Simulation summary

We ran TASK on an O vacancy near the interface of amorphous SiO2 on β-Ga2O3(010) (0.9 Å into the β-Ga2O3 from interface 1, at a site bonded to 3 Ga) (remark: one site in one model; the same calculation in HSE06 missed its lab check) and found that its (+2/0) charge transition level above the VBM of β-Ga2O3 is 2.07 eV.

We ran TASK on N on O's site with added H near the interface of amorphous Al2O3 on β-Ga2O3(-201) (3.3 Å into the β-Ga2O3 from interface 1) (remark: one site in one model; one charge is only metastable; the passivant doesn't stay bonded at the defect; includes a wider rearrangement of the stack; an unsure charge correction; the same calculation in HSE06 missed its lab check) and found that its (+6/+5) charge transition level above the VBM of β-Ga2O3 is -0.37 eV.